Simulation summary

BEEF-vdW predicts that a neutral W vacancy defect in Ta2W2VC5 (tantalum tungsten vanadium carbide) in I4/mmm, #139 (50-atom cell) has an average DOS within approximately ±0.4 eV of the Fermi level of 0.422 states/eV per atom, a DOS spin polarization near EF of 3.07 %, a total spin moment ms of the cell of 0.947 μB and a maximum local spin moment of 0.756 μB.